1. GaN, Li_Ga–Zn_Ga, charge -1, spin 1, about Cs symmetry, nucleus: Ga with 4 N at 1.92 to 1.96 Å, 4.78 Å from the atom with the most spin, mean of 2 alike: PBEsol on HSE06 geometries (remark: the isotropic part lacks core polarization) A_iso(⁶⁹Ga) -41.5 MHz, b(⁶⁹Ga) (axial hf term, A∥ = a + 2b) -0.90 MHz
2. beta-Ga₂O₃, Mo_Ga defect, charge +1, spin 1, on the Ga site with 6 O at a mean 2.00 Å, about C1 symmetry, nucleus: Ga with 4 O at 1.82 to 1.87 Å, 3.4 Å from the atom with the most spin: HSE (remark: the isotropic part lacks core polarization) A_iso(⁶⁹Ga) 25.4 MHz, b(⁶⁹Ga) (axial hf term, A∥ = a + 2b) 1.59 MHz